* W(110) (clean surface), HfCl4 adsorbed on a full inhibitor layer of (dimethylamino)dimethyl(3,3,3-trifluoropropyl)silane (bound by SiMe2(C2H4CF3)(NMe2) → SiC6H13NF3* + CH3*; 1.3 per nm²), supercell area of 1.48 nm²: r2SCAN+rVV10 (remark: the inhibitors move aside, over an unknown barrier) shortest chlorine–tungsten distance, from the molecule to the surface 2.57 angstrom, shortest hafnium–tungsten distance, from the molecule to the surface 2.82 angstrom, precursor Hf height above the top non-hydrogen atom of the undisturbed layer -4.5 angstrom, adsorbate net charge from Bader analysis -0.65 e